First-principles data

1. single germanium vacancy near the boundary between SiO₂ and (001) Si₀.₇₅Ge₀.₂₅ pseudomorphically strained to silicon, 4.7 Å into the Si0.75Ge0.25 from interface 2, at a site bonded to 1 Ge + 3 Si: hybrid DFT (HSE06) (remark: one site in one model; the defect moves or rebonds away from this site) total spin magnetization in charge state -1 1 μ_B, smallest Si-Si interatomic distance across the vacant site (charge state -1) 2.42 Å, maximum Hirshfeld spin moment on a single atom (Si), charge state -1 0.41 μ_B